We ran HSE on cubic HfInIrNi in F-43m and found that its calculated VBM–CBM gap is 0.49 eV. We ran HSE on CsK2MnCl5 in I4/mcm and found that its calculated VBM–CBM gap is 5.64 eV. When monoclinic CsO3RbTi in C2/c is calculated with HSE, the calculated VBM–CBM gap is 5.38 eV. When hexagonal Ce2Ni12P7 in P-6 is calculated with r²SCAN, the calculated VBM–CBM gap is 0.00 eV. We ran HSE on monoclinic Br2CaO in Cm and found that its calculated VBM–CBM gap is 3.51 eV. When CaPtGe in Imm2 is calculated with HSE, the calculated VBM–CBM gap is 0.00 eV. We ran r²SCAN on rhombohedral S2ScY in R-3m and found that its calculated VBM–CBM gap is 0.00 eV. We ran HSE on monoclinic Cl6KMgMn in C2/c and found that its calculated VBM–CBM gap is 1.78 eV. When tetragonal NiO2Rb3 in P4_12_12 is calculated with HSE, the calculated VBM–CBM gap is 2.36 eV. When monoclinic AtBr2Li3 in Cc is calculated with HSE, the calculated VBM–CBM gap is 4.67 eV. We ran r2SCAN+rVV10 on orthorhombic BiSe4Sr2 in Pbam and found that its calculated VBM–CBM gap is 0.00 eV. When orthorhombic AsSmTe in Pnma is calculated with HSE (remark: 4f levels left out), the calculated VBM–CBM gap is 0.48 eV.